Relaxed structures from a DFT study of CoCp(CO)2 adsorbed on Ge(100)-(2×1), with one OH and one H on each dimer, and every OH on the same side of the row

They can include metastable forms and reference structures, such as a clean host or a free molecule. Learned potentials proposed many of the starting structures, and made any amorphous part.

A slab (C7CoGe56H29O6), relaxed in r2SCAN+rVV10 with the first 32 atoms held:
99
Lattice="11.3135 0 0 0 11.3135 0 0 0 32" pbc="T T F"
H 3.679 0.85 5.012
H 9.329 0.845 5
H 4.81 1.982 5.005
H 10.466 1.981 5.005
H 0.845 3.673 5
H 6.507 3.678 5.011
H 1.98 4.81 5.005
H 7.639 4.811 5.005
H 3.673 6.502 5
H 9.335 6.507 5.012
H 4.809 7.638 5.005
H 10.467 7.639 5.005
H 0.85 9.335 5.012
H 6.502 9.33 5
H 1.982 10.467 5.005
H 7.637 10.466 5.005
Ge 2.828 0 5.94
Ge 8.485 0 5.94
Ge 0 2.828 5.94
Ge 5.657 2.828 5.94
Ge 2.828 5.657 5.94
Ge 8.485 5.657 5.94
Ge 0 8.485 5.94
Ge 5.657 8.485 5.94
Ge 1.414 1.414 7.354
Ge 7.071 1.414 7.354
Ge 4.243 4.243 7.354
Ge 9.899 4.243 7.354
Ge 1.414 7.071 7.354
Ge 7.071 7.071 7.354
Ge 4.243 9.899 7.354
Ge 9.899 9.899 7.354
Ge 11.288 0.02 8.761
Ge 8.493 2.802 8.761
Ge 2.81 2.852 8.762
Ge 0.031 5.643 8.757
Ge 5.635 5.673 8.763
Ge 2.842 8.453 8.758
Ge 8.465 8.51 8.761
Ge 5.683 11.306 8.76
Ge 4.262 1.438 10.098
Ge 7.054 4.227 10.101
Ge 9.917 7.084 10.084
Ge 1.4 9.882 10.083
Ge 9.884 1.407 10.249
Ge 7.075 9.911 10.248
Ge 1.422 4.251 10.252
Ge 4.231 7.056 10.25
Ge 8.529 5.622 11.409
Ge 2.865 11.275 11.399
Ge 5.636 2.854 11.531
Ge 11.296 8.502 11.497
Ge 8.473 0.008 11.736
Ge 11.305 2.832 11.675
Ge 2.828 5.651 11.743
Ge 5.654 8.482 11.669
Ge 1.511 1.325 12.877
Ge 7.172 6.983 12.882
Ge 9.834 4.305 13.011
Ge 1.327 7.143 13.026
Ge 4.184 9.963 12.99
Ge 6.987 1.494 13.055
Ge 4.293 4.191 13.14
Ge 9.944 9.839 13.083
Ge 0.591 10.823 14.205
Ge 5.131 0.485 14.292
Ge 3.309 2.221 14.259
Ge 7.983 3.352 14.3
Ge 6.269 5.196 14.256
Ge 10.785 6.166 14.282
Ge 8.97 7.909 14.252
Ge 2.322 9.005 14.254
H 5.472 0.051 15.721
H 8.383 3.014 15.743
H 11.147 5.788 15.728
H 2.676 8.684 15.716
O 0.408 0.288 15.836
O 6.153 6.091 15.819
O 2.606 2.522 15.891
O 8.382 8.282 15.902
H 1.896 1.876 16.033
H 2.846 5.283 16.116
H 7.667 7.661 16.114
H -0.001 11.021 16.487
H 5.736 5.601 16.555
O 5.557 2.567 16.972
C 2.918 5.474 17.176
H 4.01 7.412 17.305
C 5.091 3.454 17.539
C 3.524 6.586 17.798
H 1.94 3.649 18.017
C 2.421 4.594 18.204
Co 4.481 4.823 18.374
C 3.437 6.376 19.211
C 5.936 5.028 19.262
C 2.717 5.163 19.458
O 6.911 5.166 19.855
H 3.841 7.031 19.967
H 2.487 4.746 20.424

A slab (C7CoGe56H29O6), relaxed in r2SCAN+rVV10 with the first 32 atoms held:
99
Lattice="11.3135 0 0 0 11.3135 0 0 0 32" pbc="T T F"
H 3.679 0.85 5.012
H 9.329 0.845 5
H 4.81 1.982 5.005
H 10.466 1.981 5.005
H 0.845 3.673 5
H 6.507 3.678 5.011
H 1.98 4.81 5.005
H 7.639 4.811 5.005
H 3.673 6.502 5
H 9.335 6.507 5.012
H 4.809 7.638 5.005
H 10.467 7.639 5.005
H 0.85 9.335 5.012
H 6.502 9.33 5
H 1.982 10.467 5.005
H 7.637 10.466 5.005
Ge 2.828 0 5.94
Ge 8.485 0 5.94
Ge 0 2.828 5.94
Ge 5.657 2.828 5.94
Ge 2.828 5.657 5.94
Ge 8.485 5.657 5.94
Ge 0 8.485 5.94
Ge 5.657 8.485 5.94
Ge 1.414 1.414 7.354
Ge 7.071 1.414 7.354
Ge 4.243 4.243 7.354
Ge 9.899 4.243 7.354
Ge 1.414 7.071 7.354
Ge 7.071 7.071 7.354
Ge 4.243 9.899 7.354
Ge 9.899 9.899 7.354
Ge 11.296 0.023 8.76
Ge 2.805 2.847 8.758
Ge 8.513 2.817 8.762
Ge 0.01 5.63 8.761
Ge 5.64 5.68 8.76
Ge 2.858 8.472 8.762
Ge 8.459 8.505 8.758
Ge 5.668 11.287 8.761
Ge 4.229 1.405 10.092
Ge 7.085 4.26 10.095
Ge 9.876 7.057 10.091
Ge 1.431 9.917 10.093
Ge 9.909 1.421 10.249
Ge 1.403 4.23 10.246
Ge 7.061 9.89 10.25
Ge 4.256 7.077 10.251
Ge 5.687 2.802 11.417
Ge 0.023 8.458 11.403
Ge 2.814 0.024 11.506
Ge 8.463 5.678 11.515
Ge 8.486 -0.001 11.674
Ge 0.001 2.826 11.736
Ge 2.829 5.65 11.668
Ge 5.662 8.482 11.739
Ge 4.335 4.158 12.916
Ge 9.987 9.808 12.906
Ge 7.016 1.482 12.993
Ge 9.82 4.317 13.029
Ge 1.353 7.131 12.969
Ge 4.164 9.971 13.022
Ge 1.469 1.357 13.108
Ge 7.127 7.016 13.124
Ge 3.439 2.325 14.246
Ge 2.296 8.982 14.239
Ge 0.495 10.722 14.249
Ge 5.169 0.509 14.261
Ge 7.966 3.331 14.284
Ge 6.147 5.072 14.277
Ge 10.832 6.169 14.263
Ge 9.101 7.976 14.254
H 5.565 0.197 15.713
H 8.322 2.939 15.726
H 11.218 5.832 15.714
H 2.647 8.6 15.684
O 3.286 3.05 15.904
O 5.505 5.363 15.939
O 8.995 8.606 15.945
O 11.25 11.028 15.929
H 4.846 4.671 16.116
H 10.52 10.423 16.128
O 6.062 8.629 16.171
H 8.075 8.679 16.227
H 3.09 2.376 16.566
H 2.813 6.157 16.89
C 5.176 8.613 16.911
O 3.271 0.058 17.553
C 3.5 10.258 17.744
C 2.923 6.709 17.811
H 1.065 7.923 17.932
Co 3.836 8.589 17.969
C 2.014 7.628 18.356
H 4.964 6.088 18.484
C 4.077 6.674 18.671
C 2.597 8.163 19.561
C 3.851 7.538 19.777
H 2.145 8.913 20.192
H 4.527 7.722 20.596

A slab (C7CoGe56H29O6), relaxed in r2SCAN+rVV10 with the first 32 atoms held:
99
Lattice="11.3135 0 0 0 11.3135 0 0 0 32" pbc="T T F"
H 3.679 0.85 5.012
H 9.329 0.845 5
H 4.81 1.982 5.005
H 10.466 1.981 5.005
H 0.845 3.673 5
H 6.507 3.678 5.011
H 1.98 4.81 5.005
H 7.639 4.811 5.005
H 3.673 6.502 5
H 9.335 6.507 5.012
H 4.809 7.638 5.005
H 10.467 7.639 5.005
H 0.85 9.335 5.012
H 6.502 9.33 5
H 1.982 10.467 5.005
H 7.637 10.466 5.005
Ge 2.828 0 5.94
Ge 8.485 0 5.94
Ge 0 2.828 5.94
Ge 5.657 2.828 5.94
Ge 2.828 5.657 5.94
Ge 8.485 5.657 5.94
Ge 0 8.485 5.94
Ge 5.657 8.485 5.94
Ge 1.414 1.414 7.354
Ge 7.071 1.414 7.354
Ge 4.243 4.243 7.354
Ge 9.899 4.243 7.354
Ge 1.414 7.071 7.354
Ge 7.071 7.071 7.354
Ge 4.243 9.899 7.354
Ge 9.899 9.899 7.354
Ge 11.287 0.019 8.758
Ge 8.497 2.801 8.761
Ge 2.812 2.851 8.759
Ge 0.028 5.644 8.762
Ge 5.634 5.675 8.759
Ge 2.839 8.458 8.761
Ge 8.468 8.508 8.76
Ge 5.687 11.3 8.762
Ge 4.26 1.432 10.093
Ge 7.057 4.232 10.093
Ge 9.914 7.089 10.094
Ge 1.392 9.886 10.091
Ge 9.89 1.404 10.25
Ge 1.425 4.249 10.249
Ge 4.232 7.058 10.246
Ge 7.085 9.906 10.251
Ge 8.516 5.631 11.417
Ge 2.852 11.286 11.404
Ge 5.643 2.851 11.508
Ge 11.292 8.506 11.514
Ge 0.001 2.827 11.674
Ge 2.83 5.653 11.735
Ge 5.658 8.479 11.668
Ge 8.491 11.311 11.741
Ge 1.503 1.323 12.907
Ge 7.165 6.988 12.916
Ge 6.993 1.485 13.027
Ge 9.845 4.311 12.991
Ge 1.336 7.145 13.028
Ge 4.182 9.96 12.97
Ge 4.298 4.185 13.109
Ge 9.957 9.844 13.122
Ge 5.123 0.496 14.244
Ge 6.268 5.155 14.245
Ge 3.323 2.238 14.251
Ge 7.998 3.341 14.261
Ge 10.795 6.16 14.283
Ge 8.977 7.901 14.276
Ge 2.349 8.996 14.263
Ge 0.619 10.802 14.254
H 5.47 0.108 15.689
H 8.397 3.035 15.712
H 11.15 5.767 15.726
H 2.734 8.659 15.713
O 0.511 0.111 15.947
O 2.763 2.547 15.93
O 6.116 5.879 15.903
O 8.338 8.193 15.939
O 8.893 0.169 16.099
H 2.041 1.934 16.133
H 7.677 7.503 16.117
H 10.903 0.213 16.214
H 5.921 5.204 16.564
C 8.031 0.158 16.869
H 5.679 8.999 16.968
O 6.107 2.901 17.536
C 6.361 1.794 17.734
C 5.828 9.56 17.878
Co 6.732 0.134 17.974
H 3.969 10.761 18.077
H 7.905 8.962 18.456
C 4.939 10.478 18.457
C 7.023 9.543 18.681
C 5.575 11.028 19.63
C 6.843 10.415 19.79
H 5.148 0.466 20.274
H 7.556 10.612 20.573

A slab (C7CoGe56H29O6), relaxed in r2SCAN+rVV10 with the first 32 atoms held:
99
Lattice="11.3135 0 0 0 11.3135 0 0 0 32" pbc="T T F"
H 3.679 0.85 5.012
H 9.329 0.845 5
H 4.81 1.982 5.005
H 10.466 1.981 5.005
H 0.845 3.673 5
H 6.507 3.678 5.011
H 1.98 4.81 5.005
H 7.639 4.811 5.005
H 3.673 6.502 5
H 9.335 6.507 5.012
H 4.809 7.638 5.005
H 10.467 7.639 5.005
H 0.85 9.335 5.012
H 6.502 9.33 5
H 1.982 10.467 5.005
H 7.637 10.466 5.005
Ge 2.828 0 5.94
Ge 8.485 0 5.94
Ge 0 2.828 5.94
Ge 5.657 2.828 5.94
Ge 2.828 5.657 5.94
Ge 8.485 5.657 5.94
Ge 0 8.485 5.94
Ge 5.657 8.485 5.94
Ge 1.414 1.414 7.354
Ge 7.071 1.414 7.354
Ge 4.243 4.243 7.354
Ge 9.899 4.243 7.354
Ge 1.414 7.071 7.354
Ge 7.071 7.071 7.354
Ge 4.243 9.899 7.354
Ge 9.899 9.899 7.354
Ge 11.293 0.025 8.761
Ge 2.803 2.849 8.761
Ge 8.511 2.821 8.761
Ge 0.008 5.63 8.762
Ge 5.638 5.681 8.763
Ge 2.859 8.472 8.758
Ge 8.463 8.501 8.763
Ge 5.67 11.283 8.758
Ge 4.228 1.399 10.085
Ge 7.09 4.266 10.099
Ge 9.882 7.056 10.101
Ge 1.432 9.914 10.085
Ge 9.903 1.427 10.249
Ge 1.4 4.236 10.25
Ge 4.249 7.079 10.252
Ge 7.059 9.885 10.251
Ge 5.692 2.792 11.402
Ge 0.043 8.452 11.408
Ge 2.811 0.018 11.498
Ge 8.465 5.683 11.531
Ge 11.302 2.837 11.738
Ge 2.82 5.661 11.677
Ge 5.656 8.48 11.743
Ge 8.482 11.312 11.669
Ge 4.339 4.155 12.883
Ge 9.999 9.813 12.882
Ge 7.013 1.479 12.991
Ge 1.348 7.134 13.011
Ge 4.156 9.972 13.026
Ge 1.459 1.355 13.085
Ge 9.815 4.324 13.057
Ge 7.121 7.02 13.138
Ge 3.42 2.337 14.21
Ge 5.153 0.519 14.257
Ge 7.96 3.315 14.293
Ge 6.139 5.054 14.264
Ge 10.809 6.184 14.301
Ge 9.093 8.028 14.256
Ge 2.299 8.995 14.282
Ge 0.484 10.738 14.253
H 5.511 0.191 15.717
H 8.3 2.878 15.721
H 11.213 5.847 15.744
H 2.663 8.615 15.727
O 3.234 3.114 15.841
O 8.966 8.924 15.816
O 5.446 5.364 15.899
O 11.208 11.109 15.902
H 4.731 4.724 16.045
H 10.489 10.492 16.112
H 5.648 8.125 16.246
H 2.815 2.536 16.487
H 8.562 8.426 16.555
O 8.422 5.377 16.97
C 5.762 8.28 17.309
H 6.811 10.239 17.462
C 7.976 6.263 17.556
C 6.367 9.382 17.945
H 4.872 6.399 18.124
C 5.336 7.35 18.325
Co 7.391 7.625 18.418
C 8.897 7.874 19.204
C 6.347 9.12 19.354
C 5.67 7.883 19.587
O 9.906 8.041 19.729
H 6.768 9.76 20.114
H 5.489 7.428 20.546

A slab (C7CoGe56H29O6), relaxed in r2SCAN+rVV10 with the first 32 atoms held:
99
Lattice="11.3135 0 0 0 11.3135 0 0 0 32" pbc="T T F"
H 3.679 0.85 5.012
H 9.329 0.845 5
H 4.81 1.982 5.005
H 10.466 1.981 5.005
H 0.845 3.673 5
H 6.507 3.678 5.011
H 1.98 4.81 5.005
H 7.639 4.811 5.005
H 3.673 6.502 5
H 9.335 6.507 5.012
H 4.809 7.638 5.005
H 10.467 7.639 5.005
H 0.85 9.335 5.012
H 6.502 9.33 5
H 1.982 10.467 5.005
H 7.637 10.466 5.005
Ge 2.828 0 5.94
Ge 8.485 0 5.94
Ge 0 2.828 5.94
Ge 5.657 2.828 5.94
Ge 2.828 5.657 5.94
Ge 8.485 5.657 5.94
Ge 0 8.485 5.94
Ge 5.657 8.485 5.94
Ge 1.414 1.414 7.354
Ge 7.071 1.414 7.354
Ge 4.243 4.243 7.354
Ge 9.899 4.243 7.354
Ge 1.414 7.071 7.354
Ge 7.071 7.071 7.354
Ge 4.243 9.899 7.354
Ge 9.899 9.899 7.354
Ge 11.29 0.018 8.761
Ge 8.503 2.804 8.761
Ge 2.804 2.853 8.758
Ge 0.011 5.648 8.759
Ge 5.638 5.68 8.76
Ge 2.851 8.465 8.762
Ge 8.465 8.505 8.767
Ge 5.687 11.286 8.756
Ge 4.251 1.411 10.068
Ge 7.074 4.246 10.09
Ge 9.898 7.078 10.11
Ge 1.407 9.893 10.094
Ge 1.404 4.255 10.237
Ge 9.881 1.393 10.252
Ge 4.261 7.085 10.253
Ge 7.075 9.897 10.262
Ge 5.664 2.815 11.439
Ge 2.852 11.301 11.429
Ge 8.489 5.649 11.473
Ge 11.31 8.492 11.489
Ge 11.289 2.831 11.668
Ge 2.826 5.678 11.677
Ge 5.682 8.486 11.739
Ge 8.483 11.289 11.748
Ge 1.478 1.351 12.914
Ge 4.311 4.187 12.945
Ge 6.983 1.492 13.022
Ge 9.819 4.291 13.011
Ge 1.365 7.153 13.01
Ge 4.17 9.984 13.022
Ge 7.207 7.011 13.052
Ge 9.971 9.795 13.088
Ge 3.305 2.347 14.18
Ge 6.161 5.135 14.23
Ge 0.572 10.84 14.237
Ge 5.07 0.587 14.26
Ge 7.949 3.343 14.29
Ge 10.861 6.112 14.254
Ge 2.313 9.021 14.285
Ge 9.1 7.878 14.405
H 6.968 9.738 14.774
H 5.365 0.297 15.741
H 8.32 2.935 15.723
H 11.269 5.696 15.676
H 2.703 8.655 15.726
O 0.287 0.272 15.847
O 2.859 2.891 15.839
C 7.186 9.647 15.828
O 5.564 5.672 15.852
H 8.949 11.012 16.097
H 2.171 2.315 16.198
H 4.905 5.048 16.18
H 5.7 8.126 16.508
C 8.228 10.329 16.524
H 0.099 10.847 16.453
Co 8.516 8.288 16.664
C 6.494 8.819 16.747
C 8.395 6.584 16.902
O 11.193 9.102 16.902
O 8.335 5.457 17.082
C 10.342 8.273 17.178
C 8.158 9.931 17.892
O 10.692 7.246 17.996
C 7.098 9.001 18.03
H 0.325 7.361 18.19
H 8.825 10.256 18.675
H 6.818 8.489 18.937

A slab (C7CoGe56H29O6), relaxed in r2SCAN+rVV10 with the first 32 atoms held:
99
Lattice="11.3135 0 0 0 11.3135 0 0 0 32" pbc="T T F"
H 3.679 0.85 5.012
H 9.329 0.845 5
H 4.81 1.982 5.005
H 10.466 1.981 5.005
H 0.845 3.673 5
H 6.507 3.678 5.011
H 1.98 4.81 5.005
H 7.639 4.811 5.005
H 3.673 6.502 5
H 9.335 6.507 5.012
H 4.809 7.638 5.005
H 10.467 7.639 5.005
H 0.85 9.335 5.012
H 6.502 9.33 5
H 1.982 10.467 5.005
H 7.637 10.466 5.005
Ge 2.828 0 5.94
Ge 8.485 0 5.94
Ge 0 2.828 5.94
Ge 5.657 2.828 5.94
Ge 2.828 5.657 5.94
Ge 8.485 5.657 5.94
Ge 0 8.485 5.94
Ge 5.657 8.485 5.94
Ge 1.414 1.414 7.354
Ge 7.071 1.414 7.354
Ge 4.243 4.243 7.354
Ge 9.899 4.243 7.354
Ge 1.414 7.071 7.354
Ge 7.071 7.071 7.354
Ge 4.243 9.899 7.354
Ge 9.899 9.899 7.354
Ge 11.288 0.02 8.761
Ge 8.493 2.802 8.761
Ge 2.81 2.852 8.762
Ge 0.031 5.643 8.757
Ge 5.635 5.673 8.763
Ge 2.842 8.454 8.758
Ge 8.465 8.51 8.761
Ge 5.683 11.306 8.76
Ge 4.262 1.438 10.098
Ge 7.055 4.227 10.101
Ge 9.918 7.085 10.084
Ge 1.401 9.883 10.084
Ge 9.885 1.407 10.25
Ge 7.075 9.912 10.248
Ge 1.422 4.25 10.252
Ge 4.231 7.057 10.25
Ge 8.53 5.622 11.408
Ge 2.865 11.276 11.401
Ge 5.637 2.854 11.531
Ge 11.297 8.503 11.498
Ge 8.474 0.008 11.736
Ge 11.306 2.832 11.676
Ge 2.829 5.651 11.743
Ge 5.654 8.483 11.669
Ge 1.512 1.326 12.88
Ge 7.173 6.984 12.88
Ge 9.835 4.305 13.01
Ge 1.328 7.143 13.026
Ge 4.185 9.963 12.991
Ge 6.987 1.494 13.055
Ge 4.294 4.192 13.139
Ge 9.945 9.839 13.084
Ge 0.592 10.823 14.207
Ge 5.132 0.486 14.293
Ge 3.311 2.224 14.262
Ge 7.984 3.352 14.299
Ge 6.27 5.196 14.254
Ge 10.786 6.166 14.282
Ge 8.971 7.909 14.252
Ge 2.323 9.005 14.255
H 5.474 0.051 15.722
H 8.384 3.015 15.743
H 11.15 5.787 15.727
H 2.677 8.681 15.716
O 0.408 0.286 15.839
O 6.156 6.092 15.816
O 2.613 2.532 15.894
O 8.382 8.28 15.901
H 1.902 1.887 16.041
H 2.859 5.284 16.147
H 7.667 7.658 16.113
H 11.309 11.02 16.487
H 5.748 5.598 16.555
O 5.57 2.55 16.992
C 2.945 5.476 17.206
H 4.039 7.413 17.321
C 5.115 3.445 17.557
C 3.558 6.587 17.82
H 1.977 3.651 18.06
C 2.46 4.597 18.241
Co 4.521 4.824 18.387
C 5.992 5.038 19.246
C 3.489 6.378 19.235
C 2.771 5.167 19.491
O 6.978 5.182 19.82
H 3.902 7.034 19.985
H 2.553 4.75 20.461

A slab (C7CoGe56H29O6), relaxed in r2SCAN+rVV10 with the first 32 atoms held:
99
Lattice="11.3135 0 0 0 11.3135 0 0 0 32" pbc="T T F"
H 3.679 0.85 5.012
H 9.329 0.845 5
H 4.81 1.982 5.005
H 10.466 1.981 5.005
H 0.845 3.673 5
H 6.507 3.678 5.011
H 1.98 4.81 5.005
H 7.639 4.811 5.005
H 3.673 6.502 5
H 9.335 6.507 5.012
H 4.809 7.638 5.005
H 10.467 7.639 5.005
H 0.85 9.335 5.012
H 6.502 9.33 5
H 1.982 10.467 5.005
H 7.637 10.466 5.005
Ge 2.828 0 5.94
Ge 8.485 0 5.94
Ge 0 2.828 5.94
Ge 5.657 2.828 5.94
Ge 2.828 5.657 5.94
Ge 8.485 5.657 5.94
Ge 0 8.485 5.94
Ge 5.657 8.485 5.94
Ge 1.414 1.414 7.354
Ge 7.071 1.414 7.354
Ge 4.243 4.243 7.354
Ge 9.899 4.243 7.354
Ge 1.414 7.071 7.354
Ge 7.071 7.071 7.354
Ge 4.243 9.899 7.354
Ge 9.899 9.899 7.354
Ge 11.288 0.02 8.761
Ge 8.494 2.802 8.761
Ge 2.811 2.852 8.762
Ge 0.032 5.643 8.757
Ge 5.635 5.673 8.763
Ge 2.842 8.454 8.758
Ge 8.465 8.51 8.761
Ge 5.683 11.306 8.76
Ge 4.263 1.439 10.098
Ge 7.055 4.227 10.101
Ge 9.919 7.085 10.083
Ge 1.401 9.884 10.084
Ge 9.886 1.407 10.25
Ge 7.075 9.912 10.247
Ge 1.423 4.251 10.252
Ge 4.231 7.056 10.25
Ge 8.531 5.622 11.406
Ge 2.866 11.277 11.401
Ge 5.637 2.854 11.532
Ge 11.298 8.503 11.497
Ge 8.474 0.008 11.735
Ge 11.307 2.833 11.675
Ge 2.83 5.651 11.744
Ge 5.654 8.483 11.668
Ge 1.513 1.327 12.881
Ge 7.175 6.984 12.878
Ge 9.836 4.306 13.008
Ge 1.328 7.144 13.026
Ge 4.185 9.963 12.99
Ge 6.988 1.493 13.055
Ge 4.295 4.192 13.142
Ge 9.945 9.84 13.082
Ge 0.591 10.824 14.206
Ge 5.133 0.485 14.293
Ge 3.312 2.223 14.265
Ge 7.987 3.351 14.297
Ge 6.276 5.196 14.251
Ge 10.786 6.166 14.281
Ge 8.972 7.91 14.25
Ge 2.322 9.007 14.253
H 5.475 0.048 15.721
H 8.387 3.016 15.741
H 11.149 5.787 15.727
H 2.673 8.688 15.716
O 0.406 0.285 15.838
O 6.174 6.093 15.813
O 2.617 2.527 15.9
O 8.382 8.282 15.899
H 1.905 1.884 16.047
H 7.669 7.657 16.111
H 2.825 5.171 16.152
H 11.306 11.017 16.485
H 5.766 5.602 16.554
O 5.583 2.553 16.982
C 2.934 5.42 17.196
H 4.031 7.36 17.184
C 5.129 3.449 17.545
C 3.561 6.563 17.737
H 1.977 3.647 18.166
C 2.468 4.598 18.285
Co 4.534 4.829 18.371
C 6 5.038 19.242
C 3.523 6.428 19.16
C 2.81 5.231 19.495
O 6.981 5.18 19.824
H 3.954 7.121 19.866
H 2.615 4.867 20.49
